Computed values

According to PBEsol on HSE06 geometries, Mn on Ga's site next to P on N's site in wurtzite GaN [P63mc] (charge 0, spin 2, about C3v symmetry, nucleus: Ga with 3 N at 1.93 to 1.94 Å and 1 P at 2.24 Å, 3.74 Å from the atom with the most spin, mean of 3 alike) has a CQ(⁶⁹Ga) of -6.24 MHz and an integrated spin magnetization in the atom's Voronoi volume of 0.013 electrons. According to DD-PBE0 on HSE06 geometries, Mg on Ga's site next to Mg on Ga's site in β-Ga2O3 [C2/m] (charge 0, spin 1, on the Ga site with 4 O at a mean 1.84 Å and the Ga site with 6 O at a mean 2.00 Å, about C1 symmetry, nucleus: Ga with 4 O at 1.82 to 1.88 Å, 1.88 Å from the atom with the most spin) has a CQ(⁶⁹Ga) of 27.5 MHz and an integrated spin magnetization in the atom's Voronoi volume of -0.006 electrons.